Calculated properties

extra Ca atom in fluorosilicate glass (SiOF) with 7% F, net charge +2, mean of the cells by HSE06 on r²SCAN geometries (remark: not checked against measurements; the glass is a bond-switching model) => migration barrier over 10 Å from the lowest-energy site 0.93 eV
pre-reactive complex in the gas-phase insertion reaction of AlH(CH$_{3}$)$_{2}$ with SiCl$_{2}$ to give Al(SiHCl$_{2}$)(CH$_{3}$)$_{2}$, spin-zero state by ωB97M-V//ωB97X-D3(BJ) (remark: not checked against measurements) => relative enthalpy ΔH at 298 K (isolated reactants taken as zero) -71.2 kJ/mol